DFT results

GGA-PBEsol gives hexagonal Ni2HgPb intermetallic [P-6m2] a mean density of states in a window of roughly ±0.4 eV centred on E_F of 0.587 states/eV per atom.

LDA predicts that Hf4C3N [Pm-3m] (remark: doubtful) has a mean density of states in a window of roughly ±0.4 eV centred on E_F of 0.181 states/eV per atom.

RPBE predicts that Sn substituting for As (SnAs) in rock-salt lanthanum arsenide (25% Sn) (remark: doubtful) has a mean density of states in a window of roughly ±0.4 eV centred on E_F of 0.423 states/eV per atom.

r²SCAN predicts that a neutral Ni vacancy (next to 3 Ni and 3 Se) in CuNiSe2 [P3m1] (36-atom cell) has a mean density of states in a window of roughly ±0.4 eV centred on E_F of 0.555 states/eV per atom.

r2SCAN+rVV10 gives a neutral Sn-site vacancy (VSn) (site 3 of 3) in trigonal ordered Sn0.375Si0.125Ge0.5 [P3m1] (32-atom cell) a mean density of states in a window of roughly ±0.4 eV centred on E_F of 0.252 states/eV per atom.

GGA-PBE predicts that H substituting for O (HO) in tetragonal cesium osmium oxide CsOs2O6 [I41/amd] (1 in 24) (remark: doubtful: the average over energy may be far from the value at the Fermi level itself, and can even change the other way) has a mean density of states in a window of roughly ±0.4 eV centred on E_F of 0.550 states/eV per atom.

GGA-PBEsol predicts that Cd substituting for Ag (CdAg) (next to 9 Ag and 3 Sn) in trigonal Ag2AuSn intermetallic [P3m1] (12.5% Cd) (remark: doubtful) has a mean density of states in a window of roughly ±0.4 eV centred on E_F of 0.352 states/eV per atom.

r²SCAN predicts that Ag substituting for Zn (AgZn) in cubic ZnPb intermetallic [Pm-3m] (1 in 16) has a mean density of states in a window of roughly ±0.4 eV centred on E_F of 0.421 states/eV per atom.

GGA-PBEsol gives cubic Li2AgIn intermetallic [F-43m] a mean density of states in a window of roughly ±0.4 eV centred on E_F of 0.332 states/eV per atom.

r²SCAN gives a neutral Sb vacancy (next to 6 Au and 3 Cu) in AuCuSb [Pmm2] (24-atom cell) a mean density of states in a window of roughly ±0.4 eV centred on E_F of 0.304 states/eV per atom.

PBEsol+D3(BJ) predicts that Sb substituting for Ge (SbGe) in trigonal GeSi3C3Sn [P3m1] (1 in 4) has a mean density of states in a window of roughly ±0.4 eV centred on E_F of 0.183 states/eV per atom.

GGA-PBEsol gives As substituting for S (AsS) (next to 3 Ta) in hexagonal tantalum tungsten sulfide TaWS4 [P-6m2] (1 in 16) a mean density of states in a window of roughly ±0.4 eV centred on E_F of 0.360 states/eV per atom.

GGA-PBEsol gives zinc-blende Sn0.5Ge0.5 a mean density of states in a window of roughly ±0.4 eV centred on E_F of 0.068 states/eV per atom and a ΔH_mix from the Fd-3m end members Ge and Sn of 25.43 meV/atom.

r2SCAN+rVV10 gives trigonal MoTaS3Se [P3m1] (remark: doubtful) a mean density of states in a window of roughly ±0.4 eV centred on E_F of 0.337 states/eV per atom.

r²SCAN predicts that Cr substituting for W (CrW) in trigonal WMo2 intermetallic [P-3m1] (25% Cr) has a mean density of states in a window of roughly ±0.4 eV centred on E_F of 0.609 states/eV per atom.

GGA-PBEsol predicts that Si substituting for As (SiAs) in orthorhombic Mg3Sb2As2P2 [Cmm2] (12.5% Si) has a mean density of states in a window of roughly ±0.4 eV centred on E_F of 0.285 states/eV per atom.

LDA gives a neutral N-on-As antisite (site 2 of 2) in In3NAs2 [P3m1] (24-atom cell) a mean density of states in a window of roughly ±0.4 eV centred on E_F of 0.150 states/eV per atom.

GGA-PBE gives vanadium substituting for Cr in cubic trichromium silicide [Pm-3n] (1 in 24) a mean density of states in a window of roughly ±0.4 eV centred on E_F of 0.667 states/eV per atom.

r²SCAN gives N substituting for O (N_O) (site 3 of 3) in Ruddlesden–Popper Sr3V2O7 [I4/mmm] (14.3% N) (remark: doubtful: the average over energy may be far from the value at the Fermi level itself, and can even change the other way) a mean density of states in a window of roughly ±0.4 eV centred on E_F of 0.165 states/eV per atom.

GGA-PBE gives Rb substituting for Sr (Rb_Sr) in cubic BaSrSbVO6 [F-43m] (1 in 4) (remark: doubtful) a mean density of states in a window of roughly ±0.4 eV centred on E_F of 0.387 states/eV per atom and a DOS spin polarization near E_F of 96.86 %.

GGA-PBEsol predicts that Mo substituting for Fe (MoFe) (14-fold site) in tetragonal iron aluminum carbide Fe6Al2C [P4/mmm] (1 in 24) has a mean density of states in a window of roughly ±0.4 eV centred on E_F of 0.883 states/eV per atom, a DOS spin polarization near E_F of -31.02 %, a net spin magnetisation per cell of 37.13 μB and a maximum site-projected spin moment of 2.116 μB.

rev-vdW-DF2 gives As substituting for Sn (AsSn) (site 3 of 4) in monoclinic ordered Ge0.2Sn0.8 [C2/m] (1 in 24) a mean density of states in a window of roughly ±0.4 eV centred on E_F of 0.150 states/eV per atom.

r²SCAN gives a neutral Nb-on-Mo antisite in NbMo [Cmmm] (32-atom cell) a mean density of states in a window of roughly ±0.4 eV centred on E_F of 0.688 states/eV per atom.

GFN1-xTB (tight binding) predicts that Ga substituting for Ge (site 2 of 5) in Ge5Si3C4 [Pm] (20% Ga) has a mean density of states in a window of roughly ±0.4 eV centred on E_F of 0.161 states/eV per atom.